crystal, symmetry, system, theory, remark, result
CH3 adsorbed on Si-terminated C54-TiSi2(111) precovered with 8.8 Br per nm², -, 1.36 nm² cell, rev-vdW-DF2, the surface itself rearranges; the layer rearranges into a lower form than its reference; the search may have missed a lower arrangement of the layer; may include a further rebuilding of the surface; the layer is metastable, minimum bond length from adsorbed-species carbon to surface silicon 1.90 Å; d_max(C-H) within the adsorbate 1.10 Å
"hydrogen interstitial defect in a-In-Ti-O, In/Ti = 5/1", -, -, r2SCAN + transition-state theory, "a learned potential made the glass; the activation energy is too high, to judge by measurements on In-Ga-Zn oxides", "standard deviation among samples of the activation energy of the defect diffusivity D, charge +1, 100 to 400 °C 0.16 eV"
TiAlN2, I41/amd, "Cd on N's site, an ordered alloy", r²SCAN, not checked against measurements, "Cd impurity formation energy, referenced to bulk Cd and N2 13.22 eV"
amorphous In-Ga-Zn oxide (In:Ga:Zn = 3:2:1), -, "In atom (bonded to 6 O; 2.66 Å from the defect) at interstitial H (charge -1; as H on metal; nearest metals In at 1.8 Å, In at 1.9 Å, In at 2.7 Å, In at 3.0 Å and Zn at 3.2 Å)", LAK on r2SCAN geometries, "such values missed their lab check, which had only other elements; a learned potential made the glass; usually not the lowest form at this charge", ¹¹⁵In C_Q 355 MHz
ligand-exchange pathway from WO2Cl2 + AlH(CH3)2 to WH(O)2Cl + Al(CH3)2Cl in the gas phase, -, -, ωB97M-V//ωB97X-D3(BJ), not checked against measurements, 298 K reaction enthalpy -50.0 kJ mol⁻¹; molar Gibbs energy change on reaction at 100 °C and a pressure of 1 bar -53.5 kJ mol⁻¹; molar Gibbs energy change on reaction at 200 °C and a pressure of 1 bar -54.3 kJ mol⁻¹; molar Gibbs energy change on reaction at 300 °C and a pressure of 1 bar -55.2 kJ mol⁻¹; molar Gibbs energy change on reaction at 400 °C and a pressure of 1 bar -56.0 kJ mol⁻¹
4H-silicon carbide, -, "complex of antisite carbon on the silicon sublattice and a fluorine-for-carbon substitution, 4H polytype, charge -3, on the Si site with 4 C at 1.89 to 1.90 Å, atom: C with 3 Si at 1.76 to 1.77 Å, 2.4 Å from the defect", r2SCAN ΔSCF, such values missed their lab check, "C 1s binding energy shift with respect to the corresponding site in the pristine bulk -3.28 eV; C 1s XPS chemical shift vs. the mean of all carbon sites in the defect-free crystal -3.25 eV; initial-state component of the carbon 1s XPS chemical shift, referenced to the same crystallographic site in the defect-free host -3.08 eV; ΔEB(C 1s) due to final-state effects (vs. the same site in the pristine host) -0.20 eV"
amorphous In-Ga-Zn-O (In:Ga:Zn = 3:1:1), -, "O atom (bonded to 3 In and 1 Ga; 3.78 Å from the defect) at an O vacancy with one H 3.6 Å away (charge -1; as H on metal; the missing O was bonded to 2 In and 1 Zn; the metals nearest to the vacant site are In at 1.6 Å, In at 2.1 Å, In at 2.2 Å, Zn at 2.6 Å and Zn at 3.1 Å)", LAK on r2SCAN geometries, "such values missed their lab check; a learned potential made the glass; it may ionize in a larger cell; metals trap two of the electrons, and in HSE06 such forms are almost never as stable as charge +1; the sign means little, as η is near 1", ¹⁷O C_Q -2.35 MHz
the reaction SiFI3* → SiI3* + F* on Co/Si-terminated CoSi2(110), -, -, harmonic transition-state theory on rev-vdW-DF2, "this method missed its lab check on barriers; the path may rise further; only an estimate, as no saddle converged; further bonds break past the saddle", "log10 of the forward rate constant in s⁻¹ at 200 °C 12.1; log10 of the forward rate constant in s⁻¹ at 300 °C 12.1; log10 of the forward rate constant in s⁻¹ at 400 °C 12.1; log10 of the reverse rate constant in s⁻¹ at 300 °C, per site at unit coverages 3.9; log10 of the reactive sticking probability at 300 °C 0.0"
α-cristobalite SiO2(101) with 4.9 single silanols per nm², -, "gain peak (mostly the O-H stretch of weakly hydrogen-bonded OH bonded to Si; the higher in wavenumber of 2 such) in the infrared difference spectrum (after less before, reacting groups only, field normal to the surface, 20 cm-1 line width) of the step Sn-O-H* + HfCl4 → Sn-O-HfCl3* + HCl (earlier: SnCl4 binds at O-H and loses Cl as HCl, then H2O replaces the grafted group's Cl with OH, releasing HCl (three times)), 1.6 nm² cell", r2SCAN+rVV10, not checked against measurements; the product may have lower forms, "increase in IIR per cell, reported as one line of the same peak amplitude 7.7 km/mol"
1T-HfS2, P-3m1, Na on Hf's site, DD-RSH-CAM, -, "nearest-neighbour distance dNN of Na (neighbour: S), charge +1 2.68 Å; distance of the Na atom from the lattice site, charge +1 2.43 Å; nearest-neighbour distance dNN of Na (neighbour: S), charge -3 2.70 Å; distance of the Na atom from the lattice site, charge -3 0.00 Å"
interstitial H in amorphous In-Ga-Sn-Zn oxide (In:Ga:Sn:Zn = 2:1:1:2), -, "145-atom sample no. 2, Fermi level at the conduction band minimum, against ½H2", HSE, a learned potential made the glass; not checked against measurements; the trap may ionise in a larger cell, lowest formation energy over all sites for a hydroxyl next to two trapped electrons at charge -1 0.44 eV
[Pt(NH2OH)2(H2O)2]²⁺ in aqueous solution, -, "square planar, singlet, ligand bound by 2 amine N, protonated at O on N ×2; ligand, in any protonation state: hydroxylamine", ωB97M-V/SMD//B3LYP-D4 with no outer waters, -, minimum Wiberg bond index between Pt and the ligand's amino N 0.50; highest Wiberg bond order from Pt to the ligand's amine N 0.52; minimum Pt–water Wiberg bond order 0.30; largest Pt–water Wiberg bond order 0.31
HZO (HfZrO4), "Cmmm, orthorhombic", sodium-for-zirconium substitution, r²SCAN, this charge state isn't settled, "nearest-neighbour distance dNN of Na (neighbour: O), charge +1 2.13 Å; distance of the Na atom from the lattice site, charge +1 0.26 Å"
"Si• with Ge, O and Si back bonds near the interface of HfO2/SiO2 on Si0.5Ge0.5(001) coherently strained to Si", -, "0.4 Å into the Si0.5Ge0.5 from interface 4, the lower (001) face of Si0.5Ge0.5 against SiO2, total charge 0, reaction: Si-H + H2O → Si-OH + H2", HISS + transition-state theory with a kT/h prefactor, one path at one site in one model; the molecule starts bonded to another atom; not checked against measurements, log10(kf/s⁻¹) with zero-point energy correction at 125 °C -18.0; log10(kf/s⁻¹) with zero-point energy correction at 400 °C -5.1
SiO2 on the {0001} faces of 4H-SiC, -, "Si vacancy with added 2 H (charge -1; spin moment 1 μB; 3.4 Å into the 4H-SiC from the interface at the Si face (0001) of 4H-SiC; nearest its centre are H at 0.8 Å, H at 0.8 Å and C at 1.9 Å) in a stack", PBEsol on HSE06 geometries, atoms' shifts narrowly missed their lab check; one small model of the interface, "change in C 1s binding energy on introducing the defect (initial-state model, 2-atom average at 1.9 Å from the defect centre) -0.79 eV; initial-state contribution to the defect-induced C 1s binding-energy shift of an atom 2.3 Å from the defect's center -0.27 eV; initial-state contribution to the defect-induced C 1s binding-energy shift of an atom 2.4 Å from the defect's center -1.67 eV; initial-state contribution to the defect-induced Si 2p binding-energy shift ΔEB, averaged over 2 atoms 2.9 Å from the defect center (algebraically lower of 2 distinct shifts at that distance) -0.46 eV; mean defect-induced chemical shift of the silicon 2p binding energy (initial state, 2 atoms, higher-valued of 2 environments at 2.9 Å from the defect centre) -0.42 eV; initial-state contribution to the defect-induced C 1s binding-energy shift of an atom 3.0 Å from the defect's center -0.20 eV"
N on O's site near the interface of SiO2 on the polar faces of GaN, -, "2.3 Å into the amorphous SiO2 from interface 1, the Ga face, (0001), of GaN against SiO2, at a site bonded to 2 Si", HISS, one site in one model; shallow levels aren't counted, thermodynamically stable charge state for EF at the GaN valence band maximum 1 e; equilibrium charge state with EF at the conduction band edge of GaN -1 e